| compound | space group | case | method | result | measured |
|---|---|---|---|---|---|
| C2H4O2SSe | Pc, no. 7 | P = 3 GPa | LDA | directional harmonic mean hole mass ⟨1/m_h*⟩⁻¹ 1.231 m_0 | - |
| CaMgOS | P63mc | - | MACE-MPA-0 (machine-learned potential) | C44 37.57 GPa; ν_H 0.270; polycrystalline longitudinal sound velocity 6.626 km/s; aggregate shear-wave velocity V_S 3.720 km/s; Debye temperature derived from elastic moduli 466.8 K | - |
| Ag4CuNiW2 | P4/nmm, no. 129 | - | PBEsol | density of states within about 0.4 eV of the Fermi energy 1.003 states/eV per atom | - |
| PbMn2Cl6 | P-31m | - | RS-DDH | total magnetic moment per atom 1.1 μB/atom | - |
| RhCoAl2 | Fm-3m | - | RPA@r2SCAN | formation energy from the elements -0.8 eV per atom | - |
| LiCuGa2Te4 | I-42m | - | PET-OMat-S (machine-learned potential) | lowest Γ-point phonon frequency excluding acoustic modes (imaginary reported as negative) 52.34 1/cm | - |
| V2Mn | I4/mmm | - | MACE-MPA-0 (machine-learned potential) | bulk modulus 226 GPa | - |
| HgMg6S2Te8Zn3 | Cm, no. 8 | - | HSE06 | calculated minimum direct band gap 1.377 eV | - |
| ordered PtSe1.6Te0.4 | P3m1, no. 156 | - | rev-vdW-DF2 | density of states within about 0.4 eV of the Fermi energy 0.332 states/eV per atom | - |
| MgSc4Al5 | P4/mmm | +1.5% biaxial strain in the (001) plane | HSE06 | density of states within about 0.2 eV of the Fermi energy 0.422 states/eV per atom; strain energy 1.961 meV atom⁻¹; mean in-plane normal stress in the tension-positive convention 1.101 GPa | - |
| NiAu8 | I4/mmm | - | PET-OMat-S (machine-learned potential) | C44 27.99 GPa; ν_H 0.452; polycrystalline longitudinal sound velocity 2.993 km/s; aggregate shear-wave velocity V_S 0.883 km/s; Debye temperature derived from elastic moduli 116.2 K | - |
| Co2FeIn | P4/mmm, no. 123 | - | rMS-RPBEl | total magnetic moment per atom 1.3 μB/atom | - |
| AgAl8IrNi2Rh4 | Imm2, no. 44 | - | r2SCAN | formation energy from the elements -0.8 eV per atom | - |
| AlGa3N3P | Pm, no. 6 | - | HSE06 | calculated minimum direct band gap 0.832 eV | - |
| CoO2Zn | Pmmm, no. 47 | - | PBEsol | formation energy from the elements -0.9 eV per atom | - |
| C6H8O5 | P2/c, no. 13 | P = 3 GPa | HSE06+D3 | calculated minimum direct band gap 4.299 eV | - |
| ordered In0.5Al0.5N | P3m1, no. 156 | - | HSE06 | calculated minimum direct band gap 2.168 eV; directional harmonic mean hole mass ⟨1/m_h*⟩⁻¹ 0.561 m_0 | In0.5Al0.5N (alloy, wurtzite, P63mc): optical gap = 2.56 eV (film, sputtered on sapphire, degenerate n-type 10^20-10^21 cm-3, Burstein-Moss shifted) |
| CoCu4Ni5 | P4/mmm, no. 123 | -1.6% [100] uniaxial strain | PBEsol | lattice parameter c 17.76 Å; mass per unit volume 9.459 g/cm^3; average nearest-neighbor distance 2.428 Å; d_min(Ni–first shell) 2.425 Å; longest Ni–neighbour distance in the first coordination sphere 2.512 Å; strain averaged over the two transverse directions 0.504 % | - |
| NiSi2Zr | Pmn21, no. 31 | - | r2SCAN | mass per unit volume 6.012 g/cm^3; average nearest-neighbor distance 2.446 Å; lattice parameter along the a axis 3.840 Å; lattice constant b 5.687 Å; lattice parameter c 5.212 Å; average of the 10 shortest interatomic distances from the Zr site 2.842 Å | - |
| Cu2HfMnS4 | I-42m, no. 121 | - | LC-ωPBE | total magnetic moment per atom 0.0 μB/atom | - |
| AgAlInLiS4 | I-4, no. 82 | sheared by +2.25% between the [001] and [100] axes | DD-r2SCANH | calculated bandgap 3.7 eV | - |
| RbBiSTe | R3m | - | PBEsol | static dielectric constant 31 | - |
| V4InC2As | P-6m2 | - | HSE06 | lowest Γ-point phonon frequency excluding acoustic modes (imaginary reported as negative) 81.20 1/cm | - |
| PbS | Cmcm, no. 63 | - | HSE06 | calculated bandgap 1.6 eV | PbS (phase not stated): band gap = 0.41 eV (bulk crystal) |